DFT results

| Compound | Symmetry | Case | Theory | Remark | Result |
|---|---|---|---|---|---|
| chalcopyrite copper aluminium diselenide | No. 122 | uniaxial strain ε = +2.25% along [110] | PBEsol | without LO-TO splitting | maximum zone-center phonon frequency (no LO-TO splitting) 353 cm^-1 |
| BeAl2Te4 | No. 82 | - | WC | doubtful: it includes the strain energy of another functional's geometry | formation enthalpy -0.38 eV atom⁻¹ |
| ScAuO2 | No. 166 | +1% isotropic strain within the (0001) plane | HSE06 | - | calculated smallest direct gap 3.068 eV |
| YTlSe2 | P63/mmc | - | PET-OMat-S (machine-learned potential) | - | average volume per atom 29.5 Å^3/atom |
| GaAlB3N5 | R3m | at 5 GPa | PET-MAD-S 1.6 (machine-learned potential) | - | average κL at 300 K 63.38 W/(m·K); lattice thermal conductivity perpendicular to the c axis at 300 K 80.98 W/(m·K); directionally averaged lattice thermal conductivity at 300 K without isotope scattering 68.03 W/(m·K) |
| zinc blende mercuric telluride | - | -1.5% uniaxial deformation along [110], cell otherwise fixed | TM | - | strain energy per atom 1.405 meV/atom; applied uniaxial stress (σ > 0 for tension) -0.879 GPa |
| Pt3SiGe | Cmcm | - | r2SCAN | - | calculated E_gap 0.00 eV |
| Sn5Si | No. 189 | - | rev-vdW-DF2 | - | formation enthalpy 0.26 eV atom⁻¹ |
| BaSrGaGe | Amm2 | - | PET-OMat-S (machine-learned potential) | - | formation enthalpy -0.51 eV atom⁻¹ |
| Hf2MnN | No. 63 | - | PET-OMat-S (machine-learned potential) | - | lowest q = 0 optical phonon frequency ν_opt (minus sign if imaginary) 70.62 cm^-1 |
| ZrNb2Si6 | No. 21 | - | PET-MAD-S 1.6 (machine-learned potential) | - | average volume per atom 15.1 Å^3/atom |
| NiRh2 | No. 71 | lattice parameters set to IrRh2 values | LDA | - | average DOS within approximately ±0.2 eV of the Fermi level 2.055 states/eV per atom; mean Fermi speed 2.347 10⁵ m/s; max. atomic spin moment ms 0.000 μB |